Q: What does r2SCAN+rVV10 give for Ga3AlN4 (space group R3m) (+1.6% uniaxial strain along [11-20], other dimensions held)?
A: The strain energy per atom is 3.410 meV/atom and the longitudinal stress in uniaxial tension (+) or compression (−) is 6.088 GPa.

Task: estimate the MEAM (force field) result for Cr3Si-type Ti3Pt (+2% biaxial strain in the (111) plane, other dimensions held).
Answer: strain energy per atom 13.74 meV/atom and average in-plane stress (σxx + σyy)/2 (tensile > 0) 6.361 GPa